{"compound": "rhombohedral ZnAgSH", "space_group": "R-3m, No. 166", "method": "MS0", "harmonic mean of the directional hole effective masses [m_e]": 0.558}
{"compound": "monoclinic SnCaBa2Te4", "space_group": "P2/m, No. 10", "method": "r2SCAN meta-GGA", "remark": "doubtful", "harmonic mean of the directional hole effective masses [m_e]": 0.637}
{"compound": "rhombohedral VTl3Se3S", "space_group": "R3m, No. 160", "method": "r2SCAN meta-GGA", "remark": "doubtful", "harmonic mean of the directional hole effective masses [m_e]": 0.843}
{"compound": "tetragonal SnAl2ZnN4", "space_group": "I-4, No. 82", "method": "mBJ", "harmonic mean of the directional hole effective masses [m_e]": 0.806}